First-principles data

Crystal, Symmetry, System, Method, Remark, Result
TaNb3Ni4, I4mm, -, MACE-MPA-0 (machine-learned potential), -, cell volume per atom 15 Å³/atom
monoclinic C₂Ge₁₇Si, Cm, pair in the close arrangement, r2SCAN meta-GGA, -, density of states within about 0.4 eV of the Fermi energy 0.068 states/eV per atom; energy of the pair relative to the two isolated defects 0.370 eV
monoclinic AlCu₃In₂Se₆, C2, -, rVV10, -, average distance d_avg from Al to the 8 nearest atoms 2.667 angstrom; average distance d_avg from In to the 8 nearest atoms 2.803 angstrom
trigonal GeNi₃PdSi, P3m1, "(112̄0) slab, 7.9 Å thick", DFT (PBEsol), -, work function φ 5.0 eV
tetragonal AlGe₂Pt₇, I4/mmm, "(100) slab, 7.9 Å thick", HSE06 hybrid DFT, doubtful: it includes the strain energy of another functional's geometry, surface formation energy 1.6 J/m²
tetragonal Au₂NiSc₃, P4/mmm, -, BEEF-vdW, -, density of states within about 0.4 eV of the Fermi energy 0.859 states/eV per atom
monoclinic AuLiS₂, C2/m, "(110) slab, 12.6 Å thick", r2SCAN meta-GGA, -, theoretical bandgap 0.6 eV
AgCuAl6, Fm-3m, "neutral Al vacancy, 32-atom cell", DFT (PBEsol), -, density of states within about 0.4 eV of the Fermi energy 0.356 states/eV per atom
beta-Al₂O₅Ti, -, "substitutional Cr on the Ti site, substituted fraction x = 1/6", DFT (PBEsol), -, ΔE_sub 4.0 eV
cubic NiSSe, P2₁3, "substitutional Pd on the Ni site, substituted fraction x = 1/8", r2SCAN meta-GGA, -, length of lattice vector a 5.807 angstrom; average distance from the dopant site to its 6 nearest neighbors 2.526 angstrom; atomic volume change ΔΩ/Ω0 2.232 %
monoclinic S₅Se₅Ta₂W₃, Cm, -, r2SCAN+D3(BJ), -, density of states within about 0.4 eV of the Fermi energy 0.223 states/eV per atom
tetragonal CoFePt, I4mm, "(100) slab, 4.0 Å thick", DFT (PBEsol), -, density of states within about 0.2 eV of the Fermi energy 0.967 states/eV per atom; spin polarization near the Fermi level -61.16 %; maximum site-projected spin moment 2.927 μB
orthorhombic AsGa₃NSb, Imm2, "(010) slab, 3.9 Å thick", MS-PBEl, doubtful: it includes the strain energy of another functional's geometry, surface formation energy 0.3 J/m²
TaCoAl5, P4/mmm, "neutral Ta vacancy, 28-atom cell", HSE12s, -, density of states within about 0.4 eV of the Fermi energy 0.293 states/eV per atom
monoclinic CdS₄Zn₃, Cm, -, HSE06 hybrid DFT, -, shortest interatomic distance d_min 2.331 angstrom
HfVS4, P-3m1, "Ti substituting for V, 1 in 6", HSEsol, -, net μ_spin per cell 5 μB; maximum site-projected spin moment 1.174 μB